HSE06 at r²SCAN's lattice gives the Mg(Si)–C(O) center in α-quartz SiO₂ (charge 0, C1 symmetry, local vibrational mode: the only one, mainly a stretch of O-C) (remark: its lab check passed, but had no case like this; the ground state's spin is unsure; may lie within the host's longitudinal optical band) a mode frequency (harmonic) of 1340 1/cm.
PBE0-D3(BJ) gives the gas-phase reaction Hf(NiPr2)(OMe)3 → HfH(OMe)3 + iPrN=CMe2 a modulus of the imaginary harmonic frequency of the transition structure of 254 1/cm, a r‡(C···H), breaking of 1.994 Å, a r‡(Hf···N), breaking of 2.317 Å and a transition-state Hf-H bond length (bond being formed) of 1.975 Å.
LAK + Boltzmann transport gives OsAl(110) surface (CsCl prototype) with one fluorine adatom per simulation cell (102 Å² surface cell) (remark: the same calculation in r2SCAN missed its lab check on pure metals; the bare face reconstructs in this cell) a fraction of drift momentum lost in surface scattering, 1 - p (0 if specular) of 0.750, a ⟨Δρ·d⟩ per surface, average over current directions, thick film of 8.30 μΩ cm nm, a (ρ_film − ρ0)·t/2 for a thick film with two identical surfaces, j ∥ [001] of 4.69 μΩ cm nm, a (ρ_film − ρ0)·t/2 for a thick film with two identical surfaces, j ∥ [1-10] of 11.93 μΩ cm nm, a diffuse scattering cross-section per defect, σ_diff of 19.7 Å² and an increase in ρt over the clean surface, normalized to 1 defect per nm² of 2.19 μΩ cm nm.
LAK on r²SCAN geometries gives Zn-site-doped ZnO (P63mc, [Lu]/([Lu]+[Zn]) = 6.25%, N_Lu = 2.6×10²¹ cm⁻³) (periodic array of neutral dopants, at the undoped r2SCAN lattice, no spin-orbit coupling) (remark: the same calculation in HSE06 missed its lab check) a theoretical Eg(charged) − Eg(neutral) for the undoped host with as many extra electrons in jellium of -0.026 eV, an absorption-edge upshift ΔE (undoped host + jellium, same electron concentration n) of 1.948 eV, an electron optical mass in the jellium-doped pure host at equal carrier density of 0.579 mₑ and a bare plasma frequency ωp of the dopant-free host with equally many electrons in jellium of 2.51 eV.